Simulation summary

binary-encounter-Bethe (BEB) theory on Hartree-Fock orbitals with an ωB97M-V threshold gives gaseous SbMe (name: methylantimony) (remark: not checked against measurements) a ⟨σ_ion v⟩ for Maxwellian electrons at kT_e = 2 eV of 9.2e-16 m³/s, a ⟨σ_ion v⟩ for Maxwellian electrons at kT_e = 3 eV of 4.9e-15 m³/s, a ⟨σ_ion v⟩ for Maxwellian electrons at kT_e = 5 eV of 2.2e-14 m³/s and a ⟨σ_ion v⟩ for Maxwellian electrons at kT_e = 10 eV of 8.2e-14 m³/s. binary-encounter-Bethe (BEB) theory on Hartree-Fock orbitals with an ωB97M-V threshold gives gaseous C2F5I (name: pentafluoroiodoethane) (remark: not checked against measurements) a ⟨σ_ion v⟩ for Maxwellian electrons at kT_e = 2 eV of 2.6e-16 m³/s, a ⟨σ_ion v⟩ for Maxwellian electrons at kT_e = 3 eV of 2e-15 m³/s, a ⟨σ_ion v⟩ for Maxwellian electrons at kT_e = 5 eV of 1.3e-14 m³/s and a ⟨σ_ion v⟩ for Maxwellian electrons at kT_e = 10 eV of 6.7e-14 m³/s. binary-encounter-Bethe (BEB) theory on Hartree-Fock orbitals with an ωB97M-V threshold predicts that gaseous SeOBr (name: bromooxoselenium) (remark: not checked against measurements) has a ⟨σ_ion v⟩ for Maxwellian electrons at kT_e = 2 eV of 2.1e-16 m³/s, a ⟨σ_ion v⟩ for Maxwellian electrons at kT_e = 3 eV of 1.8e-15 m³/s, a ⟨σ_ion v⟩ for Maxwellian electrons at kT_e = 5 eV of 1.2e-14 m³/s and a ⟨σ_ion v⟩ for Maxwellian electrons at kT_e = 10 eV of 6.1e-14 m³/s. binary-encounter-Bethe (BEB) theory on Hartree-Fock orbitals with an ωB97M-V threshold gives gaseous Bi(NMe2) (name: (dimethylamido)bismuth) (remark: not checked against measurements; its ionization threshold is unsure; a ground state's spin is unsure) a ⟨σ_ion v⟩ for Maxwellian electrons at kT_e = 2 eV of 1.1e-15 m³/s, a ⟨σ_ion v⟩ for Maxwellian electrons at kT_e = 3 eV of 5.9e-15 m³/s, a ⟨σ_ion v⟩ for Maxwellian electrons at kT_e = 5 eV of 2.7e-14 m³/s and a ⟨σ_ion v⟩ for Maxwellian electrons at kT_e = 10 eV of 1.1e-13 m³/s. binary-encounter-Bethe (BEB) theory on Hartree-Fock orbitals with an ωB97M-V threshold gives gaseous BClBr (name: bromochloroboron) (remark: not checked against measurements) a ⟨σ_ion v⟩ for Maxwellian electrons at kT_e = 2 eV of 2.8e-16 m³/s, a ⟨σ_ion v⟩ for Maxwellian electrons at kT_e = 3 eV of 2.1e-15 m³/s, a ⟨σ_ion v⟩ for Maxwellian electrons at kT_e = 5 eV of 1.3e-14 m³/s and a ⟨σ_ion v⟩ for Maxwellian electrons at kT_e = 10 eV of 6.5e-14 m³/s. binary-encounter-Bethe (BEB) theory on Hartree-Fock orbitals with an ωB97M-V threshold predicts that gaseous RhOF2 (name: difluorooxorhodium) (remark: not checked against measurements; Hartree-Fock's electronic state may differ from DFT's) has a ⟨σ_ion v⟩ for Maxwellian electrons at kT_e = 2 eV of 3.3e-17 m³/s, a ⟨σ_ion v⟩ for Maxwellian electrons at kT_e = 3 eV of 4.1e-16 m³/s, a ⟨σ_ion v⟩ for Maxwellian electrons at kT_e = 5 eV of 4.1e-15 m³/s and a ⟨σ_ion v⟩ for Maxwellian electrons at kT_e = 10 eV of 3.1e-14 m³/s. binary-encounter-Bethe (BEB) theory on Hartree-Fock orbitals with an ωB97M-V threshold gives gaseous HfF2(NMe2) (name: (dimethylamido)difluorohafnium) (remark: not checked against measurements; Hartree-Fock's electronic state may differ from DFT's) a ⟨σ_ion v⟩ for Maxwellian electrons at kT_e = 2 eV of 6.8e-16 m³/s, a ⟨σ_ion v⟩ for Maxwellian electrons at kT_e = 3 eV of 3.6e-15 m³/s, a ⟨σ_ion v⟩ for Maxwellian electrons at kT_e = 5 eV of 1.8e-14 m³/s and a ⟨σ_ion v⟩ for Maxwellian electrons at kT_e = 10 eV of 8.5e-14 m³/s. binary-encounter-Bethe (BEB) theory on Hartree-Fock orbitals with an ωB97M-V threshold predicts that gaseous SO2Cl2 (name: sulfuryl chloride) (remark: not checked against measurements) has a ⟨σ_ion v⟩ for Maxwellian electrons at kT_e = 2 eV of 7.8e-17 m³/s, a ⟨σ_ion v⟩ for Maxwellian electrons at kT_e = 3 eV of 9.5e-16 m³/s, a ⟨σ_ion v⟩ for Maxwellian electrons at kT_e = 5 eV of 8.5e-15 m³/s and a ⟨σ_ion v⟩ for Maxwellian electrons at kT_e = 10 eV of 5.6e-14 m³/s.